DFT results

Si2SrZn2 (I4/mmm), (102)-oriented surface by r²SCAN => work function 3.35 eV
NaPd6Ta (Pmmn), (001)-oriented surface by r²SCAN => work function 3.65 eV
Ca3In3S16Sc8 (P63/mmc), (0001)-oriented surface by r2SCAN+rVV10 => work function 3.68 eV
GeTi3 (I-4), (100)-oriented surface by r²SCAN => work function 3.80 eV
Co3Ga4La (P4/mmm), (111)-oriented surface by r²SCAN => work function 3.81 eV
Pt4Rh (I4/m), (101)-oriented surface by r²SCAN => work function 5.07 eV
BeGe3Ni5 (P63/mcm), (11-22)-oriented surface, nonmagnetic calculation by r²SCAN => work function 4.77 eV
Fe4Pt3Au (I4/mmm), (112) surface by r²SCAN => work function 4.79 eV
Ti2TcAl (P4/mmm), (110) surface by r²SCAN => work function 4.63 eV
N6Tb5Zr (C2/m), (30-1)-oriented surface by r²SCAN => work function 2.03 eV
CuSnZr (P63/mmc), (10-12)-oriented surface by r²SCAN => work function 4.23 eV
Ge4Zr5 (P41212), (110)-oriented surface by r²SCAN => work function 4.23 eV
AsCu3 (P63/mmc), (10-10)-oriented surface by r²SCAN => work function 4.85 eV
C7Ta8Zr3 (C2/m), (100)-oriented surface by r²SCAN => work function 4.53 eV
NiRu (Pmmn), (011)-oriented surface by r²SCAN => work function 4.92 eV
BaCu2Ga (R-3m), (11-26)-oriented surface by GGA-PBEsol => work function 3.02 eV